Computed values

With r²SCAN+DMFT at 600 K with U = 0.5 eV, J = 0.1 eV and a fixed double counting, we obtain for Fe2Be (#140) (u: 0.5, j: 0.1, double counting: fixed, bands: r2scan, kelvin: 600) (remark: with mostly assumed scattering) a paramagnetic DMFT electronic thermal conductivity at 600 K of 32.7 W/m-K.

With strained cells' stresses (r²SCAN+rVV10), we obtain for BaIn2Sb4 (#62) a longitudinal modulus used as AMSET input of 68 GPa.

With r2SCAN, we obtain for Ni5InAs (P4/mmm) a mean atomic volume of 13 Å³/atom.

Calculations on BaLa8Co4 (#87) with r2SCAN yield an E_form of 0.0 eV/atom.